First-principles data

[r²SCAN+rVV10] antimony arsenide (SbAs) (Pbam), (110) surface plane: surface energy per unit area = 0.3 J/m²
[r2SCAN meta-GGA] Cd₃NiCr₈S₁₆ (Cc), (023) surface plane (remark: may be polar): surface energy per unit area = 0.8 J/m²
[r2SCAN meta-GGA] YThCrCoSi4 (Pmmn), (101) surface: surface energy per unit area = 1.7 J/m²
[r²SCAN+U] YMoO₃ (Pnma), (010) surface plane (remark: may be polar): surface energy per unit area = 1.9 J/m²